Simulation summary

Formula; Space group; Case; Method; Remark; Result
monoclinic AlB3N2P2; Cm; -; r²SCAN; -; E_f -0.53 eV/atom
Fe; Fm-3m; (111) surface, 11.8 Å film; r²SCAN; doubtful; DOS near EF (about ±0.2 eV) 1.859 states/eV per atom